{"compound": "tetragonal Ta-Cu compound Ta₂Cu₃", "space_group": "No. 139", "method": "MS-B86bl", "electronic density of states near the Fermi level (within about 0.4 eV) [states/eV per atom]": 0.759}
{"compound": "OsAl", "space_group": "Pm-3m", "system": "(110) surface, 6.4 Å film", "method": "HSE06", "work function [eV]": 4.79}
{"compound": "orthorhombic In₃Ga₃As₄Sb₂", "space_group": "No. 25", "system": "P-on-Sb substitution (P_Sb) (next to 4 In), sublattice concentration 1/4", "method": "r2SCAN", "ΔE_sub [eV]": -0.53}
{"compound": "tetragonal barium gadolinium palladium oxide BaGd₂PdO₅", "space_group": "No. 127", "system": "(101)-oriented surface, d_slab = 6.5 Å", "method": "r2SCAN", "surface energy σ [J m⁻²]": 1.28}
{"compound": "Sc2Al3Ge2", "space_group": "C2/m", "method": "LDA", "E_form [eV/atom]": -0.56}
{"compound": "Ba2ZrTiO6", "space_group": "P4mm", "system": "Sb substituting for Ti, 1 in 4", "method": "MVS", "net spin magnetization integrated over the cell [μ_B]": 1, "maximum site-projected spin moment [μ_B]": 0.571}
{"compound": "cubic Ti-Mo compound TiMo", "space_group": "No. 221", "method": "HSE06", "remark": "doubtful: it includes the strain energy of another functional's geometry", "ΔE_mix vs. Im3̄m Mo and Im3̄m Ti [meV per atom]": -48.00}
{"compound": "VMo2", "space_group": "C2/m", "method": "MGGAC", "electronic density of states near the Fermi level (within about 0.2 eV) [states/eV per atom]": 0.536}
{"compound": "tetragonal Ta-W compound Ta₅W", "space_group": "No. 123", "method": "r2SCAN", "lattice parameter a [Å]": 3.268, "cell parameter along the c axis [Å]": 9.902, "density ρ [g cm⁻³]": 17.09, "nearest-neighbor distance averaged over all atoms [Å]": 2.820, "shortest interatomic distance d_min [Å]": 2.795}
{"compound": "triclinic ZnCrPO₅", "space_group": "No. 2", "system": "Cu-on-Zn substitution (Cu_Zn), sublattice concentration 1/4", "method": "r2SCAN", "net spin magnetization integrated over the cell [μ_B]": 1, "maximum site-projected spin moment [μ_B]": 2.471}
{"compound": "orthorhombic Rh-Co-Pd compound RhCo₆Pd", "space_group": "No. 38", "method": "PBEsol", "V/N [Å³ per atom]": 11.4}
{"compound": "Nb4CrSi3", "system": "(101) film, about 9 Å thick", "method": "HSE06", "computed band gap [eV]": 0.00}